PBEsol predicts that MgAg2In in Fm-3m has a bulk modulus B<sub>0</sub> of 84 GPa.
PBEsol gives L12 Pd<sub>3</sub>Pt a bulk modulus B<sub>0</sub> of 229 GPa.
MACE-MPA-0 (machine-learned potential) predicts that FeAg<sub>3</sub> in Pm-3m (remark: not the ground state) has a bulk modulus B<sub>0</sub> of 95 GPa.
PET-MAD-S 1.6 (machine-learned potential) gives Hf<sub>2</sub>TiSi<sub>3</sub> in P-3m1 a bulk modulus B<sub>0</sub> of 126 GPa.